Calculated properties

Calculations on a Cl atom (bonded to Zr; accepting 2 H bonds from O; one of 4 alike) of intact adsorbed ZrCl4 on β-Si<sub>3</sub>N<sub>4</sub>(0001) surface with 6.0 OH and 6.0 NH groups per nm² (adsorbed at an areal density of 0.67/nm²) with r2SCAN on r2SCAN+rVV10 geometries (remark: the surface is metastable, as it has a lower form; a bond of the surface opens) yield a Bader charge of Cl (ground state) of -0.69 e, a Bader charge of Cl (with the core hole, counting its charge) of 0.03 e, an adsorbate's gain of Bader electrons with the core hole (which overstates the charge transfer) of 0.15 and a range of the initial-state Cl 2p3/2 shifts over the like atoms (highest less lowest) of 0.13 eV.

With r2SCAN on r2SCAN+rVV10 geometries, we obtain for a Cl atom (bonded to 3 Pt of the surface) of the adsorbed product of the step TiCl4 → TiCl3* + Cl* on Pt(111) (clean surface) (adsorbed at an areal density of 0.94/nm²) (remark: the program warned about the relaxation's electronic state; the product may have lower forms) a Bader charge of Cl (ground state) of -0.30 e, a Bader charge of Cl (with the core hole, counting its charge) of 0.04 e and an adsorbate's gain of Bader electrons with the core hole (which overstates the charge transfer) of 0.70.

With r2SCAN on r2SCAN+rVV10 geometries, we obtain for a Cl atom (bonded to Si, and to Al of the surface) of intact adsorbed SiHCl3 on amorphous Al2O3 with 7.2 F per nm² (coverage 0.90 per nm²) (remark: one small patch, and a learned potential made the glass; the surface is metastable, as it has a lower form; at best metastable, as a reacted form is lower) a Bader charge of Cl (ground state) of -0.76 e, a Bader charge of Cl (with the core hole, counting its charge) of -0.01 e and an adsorbate's gain of Bader electrons with the core hole (which overstates the charge transfer) of 0.09.

With r2SCAN on r2SCAN+rVV10 geometries, we obtain for a Cl atom (in Cl3W; bonded to W) of the adsorbed product of the step WCl4* → WCl3* + Cl* (earlier: WCl5 dissociates at its bond to Cl) on bare Ir(111) (coverage 0.98 per nm²) (remark: the product may have lower forms) a Bader charge of Cl (ground state) of -0.55 e.

Calculations on a Cl atom (bonded to Mo) of intact adsorbed MoCl5 on clean (100) surface of silicon with p(2×2) ordering of buckled dimers (adsorbed at an areal density of 0.85/nm²) with r2SCAN on r2SCAN+rVV10 geometries (remark: may be in another magnetic state; at best metastable, as a reacted form is lower; less sure, as electrons probably drifted into a level that the hole pulls down) yield a Bader charge of Cl (with the core hole, counting its charge) of 0.09 e and an adsorbate's gain of Bader electrons with the core hole (which overstates the charge transfer) of 0.69.

With r2SCAN on r2SCAN+rVV10 geometries, we obtain for a Cl atom (bonded to Mo) of intact adsorbed MoOCl4 on clean (001)-oriented C54 TiSi<sub>2</sub> surface (adsorbed at an areal density of 0.64/nm²) (remark: the thin slab distorts; the surface is metastable, as it has a lower form; partly dissociated, with a bond stretched by over 18%; at best metastable, as a reacted form is lower) a Bader charge of Cl (ground state) of -0.56 e.

With r²SCAN, we obtain for an extra Cl atom in amorphous Ti42Si8N50 (in one cell, at the most stable site, with nearby atoms Ti 2.45, Ti 2.50, Ti 2.56, Ti 2.60, N 2.78, Si 2.81 Å away) (remark: a most stable site has a host atom moved to another place, and a lower one may have been missed; a learned potential made the glass) a Bader charge of Cl of -0.77 e, a rough partial volume of Cl of -0.2 Å³ and a largest displacement of a host atom (one of N) of 3.16 Å.

Calculations on a surface Cl atom (bonded to Si; 1.2 Å below the adsorbate-free surface's top heavy atom) beside intact adsorbed pyridine on Cl-terminated Si<sub>0.5</sub>Ge<sub>0.5</sub>(100)-(2×1) (one Cl per dimer atom) (adsorbed at an areal density of 0.82/nm²) with r2SCAN on r2SCAN+rVV10 geometries (remark: one random arrangement of the alloy; a bond of the surface opens) yield a Bader charge of Cl (ground state) of -0.74 e and a Bader charge of Cl (with the core hole, counting its charge) of -0.07 e.

Calculations on a Cl atom (in Cl5Si2; bonded to Si; Cl-Si 2.07 Å; one of 4 alike) of reacted Si2Cl6 (split into Cl5Si2 (on Ge) and Cl (on Ge)) on clean (100) surface of germanium with p(2×2) ordering of buckled dimers (adsorbed at an areal density of 0.78/nm²) with r2SCAN on r2SCAN+rVV10 geometries (remark: other products may be lower) yield a Bader charge of Cl (ground state) of -0.76 e, a Bader charge of Cl (with the core hole, counting its charge) of -0.04 e, an adsorbate's gain of Bader electrons with the core hole (which overstates the charge transfer) of 0.31 and a range of the initial-state Cl 2p3/2 shifts over the like atoms (highest less lowest) of 0.15 eV.

With r2SCAN on r2SCAN+rVV10 geometries, we obtain for a Cl atom (bonded to Nb, and to Al of the surface; one of 4 alike) of intact adsorbed NbCl5 on pristine NiAl (110) facet (adsorbed at an areal density of 1.08/nm²) a Bader charge of Cl (ground state) of -0.74 e, a Bader charge of Cl (with the core hole, counting its charge) of -0.10 e and an adsorbate's gain of Bader electrons with the core hole (which overstates the charge transfer) of 0.59.

With r2SCAN on r2SCAN+rVV10 geometries, we obtain for a Cl atom (bonded to W; Cl-W 2.29 Å) of intact adsorbed WCl5 on Mo(110) surface with a 1/2 ML (2×1) oxygen overlayer in threefold sites (adsorbed at an areal density of 0.89/nm²) (remark: partly dissociated, with a bond stretched by over 18%; at best metastable, as a reacted form is lower) a Bader charge of Cl (ground state) of -0.48 e.

Calculations on a Cl atom (bonded to 2 Ga of the surface) of reacted MoO2Cl2 (split into ClMoO2 (on Ga and O) and Cl (on Ga)) on bare (010)-oriented β-Ga<sub>2</sub>O<sub>3</sub> surface (adsorbed at an areal density of 0.73/nm²) with r2SCAN on r2SCAN+rVV10 geometries (remark: the surface is metastable, as it has a lower form; other products may be lower) yield a Bader charge of Cl (ground state) of -0.55 e, a Bader charge of Cl (with the core hole, counting its charge) of 0.09 e and an adsorbate's gain of Bader electrons with the core hole (which overstates the charge transfer) of 0.32.